According to BLYP, RbNbTe$_3$ [Cmc2$_1$] (remark: doubtful: it includes the strain energy of another functional's geometry) has a formation energy per atom of -0.6 eV atom⁻¹.

At the HLE16 level, trigonal silver fulminate (AgNCO) [R$\bar{3}$] (under 12 GPa) shows an average high-frequency dielectric constant of 3.431, a mean long-wavelength refractive index of 1.852 and a n$_e$ − n$_o$ of 0.492.

At the HSE06+D3(BJ) level, GdHBr$_2$ [P6$_3$/mmc] shows a formation energy per atom of -1.9 eV atom⁻¹.

At the MACE-MPA-0+D3(BJ) (machine-learned potential) level, Al$_3$As$_2$Sb [Imm2] shows a bulk modulus K of 77 GPa.

At the PBEsol level, SrAgPdSi$_2$ [I$\bar{4}$m2] shows a resistivity ρ at 300 K of 16 uOhm cm.

According to LDA, BaMg$_2$O$_3$ [Immm] (under 12 GPa) has an average high-frequency dielectric constant of 3.850 and a mean long-wavelength refractive index of 1.962.

According to PBEsol, CaFe2O3 [Immm] has a DOS within ~0.4 eV of E$_F$ of 0.652 states/eV per atom, a spin polarisation near the Fermi level of -97.44 %, a maximum zone-centre vibrational frequency of the computational cell of 492.2 cm-1 and a largest single-site spin moment (m$_{max}$) of 3.481 μB.

At the HSE06+BSE level, CaTl$_2$I$_4$ [C2/m] shows a refractive index at λ = 589 nm from the Bethe–Salpeter equation of 2.546.

According to r2SCAN, Ag$_2$SiTe$_3$ [Cmc2$_1$] has a formation energy per atom of -0.1 eV atom⁻¹.

When unstrained Y2Si2O7 (phase not stated) is measured, the refractive index is 1.744 (at 589 nm, greatest principal value). At the HSE06+BSE level, beta-yttrium disilicate (under biaxial strain of +1.5% in the (100) plane) shows a refractive index at λ = 589 nm from the Bethe–Salpeter equation of 1.845.

According to r2SCAN+SOC, SrCaS$_6$ [P$\bar{4}$] has a theoretical electronic band gap of 1.9 eV.

At the HSE06 level, HfV$_2$SiC$_4$ [P3m1] (fixed HfCr$_2$SiC$_4$ cell) shows a DOS within ~0.2 eV of E$_F$ of 0.317 states/eV per atom.

According to M06-SX, PtCuAl6 [P4/mmm] has a DOS within ~0.2 eV of E$_F$ of 0.305 states/eV per atom.

According to PBEsol, Al$_2$PAs [Pmc2$_1$] has a theoretical direct gap E$_g$,dir of 1.667 eV.

According to r2SCAN+SOC, In$_3$AlAsP$_3$ [Pmm2] has a theoretical electronic band gap of 1.3 eV.

At the HSE06 level, Mo$_3$Co [Pm$\bar{3}$n] shows a DOS within ~0.4 eV of E$_F$ of 0.580 states/eV per atom, a spin polarisation near the Fermi level of -2.54 % and a largest single-site spin moment (m$_{max}$) of 2.248 μB.